The band of the O-H stretch of hydrogen-bonded OH bonded to Si (the 3rd highest in wavenumber of 3 such; one mode per cell) at the reacting site before the step O-H* + O-Hf(C5H5)(NMe2)2* → (O)2Hf(C5H5)(NMe2)* + HNMe2 (earlier: HfCp(NMe2)3 binds at O-H and loses NMe2 as HNMe2) on amorphous SiO₂ surface model (OH coverage = 4.1 nm⁻²) (simulation cell of 1.5 nm²) was studied in PBEsol (remark: not checked against measurements; one small patch, and a learned potential made the glass; rough, from few k-points), where its sum of the two in-plane components of the infrared intensity per cell equals 1800 km/mol. The band of the Ge-Si stretch of SiH3 bonded to Ge (2 modes per cell) at the reacting site after the step Si2H6(g) → SiH3* + SiH3* (at the two atoms of one dimer (bare Ge and bare Ge)) on otherwise H-covered Si(001)-2×1 (2.4 nm² cell) was studied in PBEsol (remark: not checked against measurements; the product may have lower forms; rough, from few k-points), where its sum of the two in-plane components of the infrared intensity per cell equals 0.6 km/mol. The band of the C-O stretch of CO bonded to Mo (the higher in wavenumber of 2 such; one mode per cell) at the reacting site after the step Mo(CO)6 → Mo(CO)5* + CO on (0001) surface of β-Si₃N₄ bearing 6.0 NH₂ and 6.0 NH per square nanometer (simulation cell of 1.5 nm²) was studied in PBEsol (remark: not checked against measurements; the product may have lower forms), where its infrared intensity per cell for polarization perpendicular to the surface equals 110 km/mol. The band of the O-H stretch of hydrogen-bonded OH bonded to two Al (2 modes per cell) at the reacting site before the step O-H* + MoOCl4 → O-MoOCl3* + HCl on hydroxylated α-Al2O3(0001), with 15.3 bridging OH per nm² (1.4 nm² cell) was studied in PBEsol (remark: not checked against measurements; rough, from few k-points), where its sum of the two in-plane components of the infrared intensity per cell equals 1400 km/mol.